crystal; symmetry; system; functional; result; measured
calcite-type SrCO3; -; -; HSE06; "theoretical minimum direct energy gap 6.63 eV; mass density 3.38 g/cm^3; energy relative to competing phases 29 meV/atom"; SrCO3 (strontianite, Pnma): density 3.785 g/cm³ (299 K, X-ray cell volume)
MnReCl6; R3; -; r²SCAN+U; "maximum atomic magnetic moment μ_max 4.48 Bohr magnetons; μ_0M_s 0.00 T; energy change from FM to the most stable non-FM ordering -11 meV per magnetic atom"; -
CuTiS2; P-3m1; -; r²SCAN; "mass density 4.75 g/cm^3; energy relative to competing phases 135 meV/atom; E_coh 4.68 eV per atom; density of states at the Fermi level 0.41 per eV per atom"; -
ZrSiO4; I41/amd; -; diffusion Monte Carlo on cohesion (with LDA's fixed nodes); diffusion Monte Carlo cohesive energy 7.15 eV per atom; -
tetragonal W4Co11Al5; I4/m, No. 87; -; r²SCAN; "maximum atomic magnetic moment μ_max 1.90 Bohr magnetons; μ_0M_s 0.66 T; spin polarization ratio at the Fermi energy (absolute value) 100 %; energy change from FM to the most stable non-FM ordering 60 meV per magnetic atom"; -
rhombohedral Ag3PS3; R3, No. 146; -; r²SCANh; enthalpy of formation -0.18 eV per atom; -
monoclinic YNiO3; -; double counting: following, kelvin: 600; PBEsol+DMFT at 600 K; magnetic-ion share of the DOS at whichever edge of that gap has the smaller share 9 %; -
Y2Hf4O5N4; C2/m; -; r²SCAN+rVV10; average volume per atom 12.4 A^3/atom; -